First-principles data

* H₃PO₄-mediated Si–N bond breaking with H₃O⁺ participation in the Si(NH₂)₃-N(SiH₃)₂ cluster model of SiN_x in aqueous media, with 3 extra water molecules treated explicitly, 1 mol L⁻¹ preassembled etchant, via an associative pathway: PBE0-D3(BJ)/SMD//B3LYP-D4 (remark: this method missed its lab check) G_rel of the fifth TS (3 H transfers) at 25 °C, referenced to the free reactants -84.3 kJ mol⁻¹
* breaking of the Si-O bond in a cluster model of SiO₂, Si(OSiH₃)F₂-OSiH₃, on reaction with OH⁻ in the aqueous phase, extra explicit waters: 6, etchant: 1 M, mechanism: associative: LC-ωPBE-D3(BJ)/SMD//B3LYP-D4 (remark: this method missed its lab check; in ωB97M-V/SMD it lies below a neighboring minimum, so is no barrier from that side) Gibbs energy at 25 °C of the fifth transition state, in which the silicon–oxygen bond breaks, measured from the separate reactants 6.2 kJ mol⁻¹